{"compound": "a Si vacancy near the interface of SiO2 on 4H-SiC(11-20)", "system": "2.3 Å into the 4H-SiC from interface 1, at a site bonded to 4 C", "method": "HSE06 hybrid DFT", "remark": "one site in one model; the defect moves or rebonds away from this site; this method missed its lab check; includes rebonding", "optical transition level for charge -1 → -2 above EV of 4H-SiC [eV]": 3.73, "E(q = -2, geometry of q = -1) − E(q = -2, relaxed geometry) [eV]": 0.81, "optical transition level for charge -2 → -1 above EV of 4H-SiC [eV]": 2.19, "E(q = -1, geometry of q = -2) − E(q = -1, relaxed geometry) [eV]": 0.73, "mass-weighted distortion ΔQ (-1/-2) [amu^½ Å]": 10.7}
{"compound": "oxygen interstitial (O_i) in the vicinity of the Al2O3–4H-SiC(0001) interface", "system": "0.4 Å into the amorphous Al2O3 from interface 2, the C face, (000-1), of 4H-SiC against Al2O3, bonded to 1 C + 2 Si at charge +2, bonded to 1 Al + 1 C at charge -2", "method": "HSE06 hybrid DFT", "remark": "one site in one model; one charge is only metastable; this method missed its lab check; includes rebonding", "optical transition level for charge +1 → 0 above EV of 4H-SiC [eV]": 1.39, "E(q = 0, geometry of q = +1) − E(q = 0, relaxed geometry) [eV]": 1.82, "mass-weighted distortion ΔQ (+1/0) [amu^½ Å]": 13.5}